First-principles data

PBE predicts that a (11-20) slab of In3P2Sb [P3m1] (8.6 Å film) (remark: doubtful: it includes the strain energy of another functional's geometry) has a γ_surf of 0.40 J/m2.
MACE-MPA-0 (machine-learned potential) predicts that a (100) slab of SnSb (tin antimonide) [I-4m2] (11.9 Å film) has a γ_surf of 0.28 J/m2.
BLYP predicts that the (001) surface of rock-salt MgS [Fm-3m] (15.5 Å film) has a γ_surf of 0.32 J/m2.
PBEsol+D3 gives a (110) slab of chalcopyrite silver gallium diselenide (6.3 Å film) (remark: doubtful: it includes the strain energy of another functional's geometry) a γ_surf of 0.55 J/m2.
MACE-MPA-0 (machine-learned potential) gives a (11-20) slab of In4GaP3As2 [R3m] (8.3 Å film) a γ_surf of 0.47 J/m2.
PBE predicts that a (100) slab of Li3In [I4/mmm] (4.2 Å film) has a γ_surf of 0.58 J/m2.
PBEsol gives the (11-20) surface of beta-NaS [P63/mmc] (11.1 Å film) a γ_surf of 0.43 J/m2.
LDA gives a (11-20) slab of WC-type molybdenum monophosphide (6.4 Å film) (remark: doubtful: it includes the strain energy of another functional's geometry) a γ_surf of 2.76 J/m2.
optB86b-vdW gives a (101) slab of Hf4NiP [P4/mcc] (8.0 Å film) (remark: doubtful: it includes the strain energy of another functional's geometry) a γ_surf of 2.14 J/m2.
PET-OMat-S (machine-learned potential) predicts that a (100) slab of orthorhombic platinum monosilicide (14.0 Å film) has a γ_surf of 1.31 J/m2.
PBEsol predicts that a (001) slab of Co3Cu2 [C2/m] (7.9 Å film) has a γ_surf of 2.37 J/m2.
LDA predicts that a (0001) slab of Mn3Sn [P63/mmc] (4.2 Å film) (remark: doubtful: it includes the strain energy of another functional's geometry) has a γ_surf of 1.85 J/m2.
RPBE gives the (010) surface of Ge3SSeTe [Cm] (8.0 Å film) (remark: doubtful: it includes the strain energy of another functional's geometry) a γ_surf of 0.06 J/m2.
MACE-MPA-0 (machine-learned potential) gives a (100) slab of ZrO2 (zirconium oxide) [P42/nmc] (5.4 Å film) a γ_surf of 1.49 J/m2. In experiments on ZrO2 (tetragonal, P42/nmc), the mean surface energy is 0.9 J/m² (powder, nanostructure, surface enthalpy, nanocrystalline, area from XRD crystallite size, oxide melt solution calorimetry).
r2SCAN predicts that a (111) slab of fcc aluminium (14.0 Å film) has a γ_surf of 0.94 J/m2. In the lab, Al (Fm-3m) shows a mean surface energy of 0.98 J/m².
optB88-vdW predicts that a (110) slab of rock-salt yttrium monoantimonide (6.5 Å film) has a γ_surf of 1.30 J/m2.
PET-OMAD-S (machine-learned potential) predicts that a (010) slab of GeZrO4 [Cmmm] (10.0 Å film) has a γ_surf of 1.30 J/m2.
LDA gives the (0001) surface of hcp Rh [P63/mmc] (19.5 Å film) (remark: doubtful: it includes the strain energy of another functional's geometry) a γ_surf of 2.58 J/m2.
PET-OMat-S (machine-learned potential) predicts that a (100) slab of Nb3CN2 [C2/m] (4.7 Å film) has a γ_surf of 2.65 J/m2.
MACE-MPA-0+D3(BJ) (machine-learned potential) gives the (11-20) surface of CdInAlO4 [R3m] (5.0 Å film) a γ_surf of 1.21 J/m2.
MACE-MPA-0+D3(BJ) (machine-learned potential) gives a (11-20) slab of ordered In0.5Al0.5As [P3m1] (6.2 Å film) a γ_surf of 0.68 J/m2.
PET-OMat-S (machine-learned potential) gives a (100) slab of PdNiGe [Pmn21] (5.9 Å film) a γ_surf of 1.30 J/m2.
PBE predicts that a (11-20) slab of ordered Cd0.25Zn0.75O [P3m1] (6.7 Å film) has a γ_surf of 0.70 J/m2.
SevenNet-l3i5 (machine-learned potential) gives a (100) slab of TiNbO4 [Cmmm] (9.9 Å film) a γ_surf of 0.80 J/m2.